r2SCAN predicts that Na2ScSbS4 in P2/m (in the Na2ScSbSe4 lattice) (remark: without LO-TO splitting) has a highest phonon wavenumber at q = 0 (without LO–TO splitting) of 268 1/cm. r2SCAN gives Cs4GaBr5 in I4 (remark: without LO-TO splitting) a highest phonon wavenumber at q = 0 (without LO–TO splitting) of 143 1/cm. PET-OMat-S (machine-learned potential) predicts that Cu5Ge in C2/m (remark: without LO-TO splitting) has a highest phonon wavenumber at q = 0 (without LO–TO splitting) of 218 1/cm. MACE-MPA-0 (machine-learned potential) gives Ir2CuZn in P4mm (remark: without LO-TO splitting) a highest phonon wavenumber at q = 0 (without LO–TO splitting) of 199 1/cm. r2SCAN gives SrMg2P2 in P-3m1 (remark: without LO-TO splitting) a highest phonon wavenumber at q = 0 (without LO–TO splitting) of 312 1/cm. PET-OMAD-S (machine-learned potential) predicts that BaAlAgGe2 in I-4m2 (remark: without LO-TO splitting) has a highest phonon wavenumber at q = 0 (without LO–TO splitting) of 256 1/cm. Stillinger-Weber (force field) gives Cd5Hg3S8 in P3m1 (-3% biaxial strain in the (0001) plane) (remark: without LO-TO splitting) a highest phonon wavenumber at q = 0 (without LO–TO splitting) of 393 1/cm. PBEsol predicts that HfSc3In4 in I4/mmm (remark: without LO-TO splitting) has a highest phonon wavenumber at q = 0 (without LO–TO splitting) of 254 1/cm. PET-MAD-S 1.6 (machine-learned potential) gives La6InPb3 in Pmm2 (remark: without LO-TO splitting) a highest phonon wavenumber at q = 0 (without LO–TO splitting) of 132 1/cm. PBEsol predicts that TaWMoAs3 in R3 (remark: without LO-TO splitting) has a highest phonon wavenumber at q = 0 (without LO–TO splitting) of 278 1/cm. PET-OMAD-S (machine-learned potential) predicts that SrMgCu2Hg2 in P-3m1 (remark: without LO-TO splitting) has a highest phonon wavenumber at q = 0 (without LO–TO splitting) of 200 1/cm. PET-OMat-S+D3(BJ) (machine-learned potential) predicts that H2InBr5 in P1 (in the H2GaBr5 lattice) (remark: without LO-TO splitting) has a highest phonon wavenumber at q = 0 (without LO–TO splitting) of 2239 1/cm. PBEsol gives WAlO4 in C2/m (+1% biaxial strain parallel to (010)) (remark: without LO-TO splitting) a highest phonon wavenumber at q = 0 (without LO–TO splitting) of 852 1/cm. PBEsol gives In3AlSb3As in Cm (uniaxial strain ∥ [100]: -1%) (remark: without LO-TO splitting) a highest phonon wavenumber at q = 0 (without LO–TO splitting) of 321 1/cm. rVV10 predicts that HfSnSe3Te in P3m1 (remark: without LO-TO splitting) has a highest phonon wavenumber at q = 0 (without LO–TO splitting) of 232 1/cm. rVV10 predicts that bismuth disulfide in P-1 (in the BiSe2 lattice) (remark: without LO-TO splitting) has a highest phonon wavenumber at q = 0 (without LO–TO splitting) of 428 1/cm.